Computed values

- uncovered (110) face of tungsten, Ti atom (bonded to 4 Cl, and to 4 W of the surface) of intact adsorbed TiCl4, coverage 0.88 × 10¹⁴ cm⁻²: r2SCAN+rVV10 (remark: at best metastable, as a reacted form is lower) shortest bond length Ti-Cl 2.40 Å, longest bond length Ti-Cl 2.41 Å, shortest bond length Ti-W (to the surface) 2.70 Å, longest bond length Ti-W (to the surface) 3.02 Å, height above the adsorbate-free surface's top heavy atom 2.2 Å